DFT results

r²SCAN run on Tl2BeSnF6 (P1, #1) finished: mean Bader basin volume (Tl) = 29.0 Å³, mean Bader basin volume (Be) = 1.3 Å³, mean Bader basin volume (Sn) = 22.5 Å³, mean Bader basin volume (F) = 15.7 Å³
r²SCAN run on AlTi4S8 (F-43m, #216) finished: mean Bader basin volume (Al) = 5.5 Å³, mean Bader basin volume (Ti) = 9.3 Å³, mean Bader basin volume (S) = 25.9 Å³